Simulation summary

Q: What does HSE06 give for V_O in a-InGaZnO$_{4}$ (cooling rate 270 K/ps) (sample #1 (168 atoms), Fermi level at the CBM, relative to ½O$_{2}$) (remark: a learned potential made the glass; not checked against measurements; corrected for the glass's own relaxation)?
A: The formation energy of the most favorable site in the +2 charge state is 2.25 eV.